Compound; Space group; Case; Method; Volume per atom [Å3/atom]
cubic Mo6AgNi; Pm-3; -; DFT (PBEsol); 14.8
orthorhombic HfNbTa2Ge2; Cmcm; at 5 GPa; HSE06 hybrid DFT; 17.2